DFT results

tetragonal HfMnPt₂ (space group P4/mmm) / PBEsol / lowest optical phonon at the zone centre (negative if imaginary) 95.00 cm⁻¹